Fr₄K₂ICl₅ (P3̄m1) by r2SCAN -> hole eff. mass (directional harmonic avg.) 1.828 m₀, G_H 6.21 GPa, VRH-averaged elastic modulus E 16.24 GPa, C11 21.21 GPa, C12 8.25 GPa, C13 12.12 GPa
scandium(III) fluoride (Pm3̄m) by TASK (remark: doubtful) -> hole eff. mass (directional harmonic avg.) 3.640 m₀
RbY₂TlS₄ (P6̄m2) by GAM -> hole eff. mass (directional harmonic avg.) 1.034 m₀
ordered Sc₂Te₁.₅Se₁.₅ (C2) by r2SCAN -> hole eff. mass (directional harmonic avg.) 0.280 m₀, Sc₂Te₃–Sc₂Se₃ mixing energy (R3̄c endmembers as reference) 37.46 meV atom⁻¹
In₃GaAl₄Sb₇As (Pm) by r2SCAN -> hole eff. mass (directional harmonic avg.) 0.119 m₀, In₃GaAl₄Sb₈–In₃GaAl₄As₈ mixing energy (Pm endmembers as reference) 5.983 meV atom⁻¹
K₅H₄F (Immm) by r2SCAN+rVV10 -> hole eff. mass (directional harmonic avg.) 1.724 m₀
RhAsP (P21/c) by PBEsol -> hole eff. mass (directional harmonic avg.) 0.238 m₀, G_H 100.0 GPa, VRH-averaged elastic modulus E 250.7 GPa, ν (Hill average) 0.253, polycrystalline longitudinal sound velocity 6.480 km/s
RbMgIrCl₆ (P312) by TASK (remark: doubtful) -> hole eff. mass (directional harmonic avg.) 4.226 m₀
SrGaAlSe4 (P4/nbm) by r2SCAN+D3(BJ)-ATM -> hole eff. mass (directional harmonic avg.) 0.728 m₀
InGaSe2 (Pmm2) by LDA -> hole eff. mass (directional harmonic avg.) 0.163 m₀
Ir₂Sb₂SeS (P2₁) by r2SCAN (remark: doubtful) -> hole eff. mass (directional harmonic avg.) 0.449 m₀
NaAg₂Bi₃ZrS₈ (C2/m) by mBEEF -> hole eff. mass (directional harmonic avg.) 0.267 m₀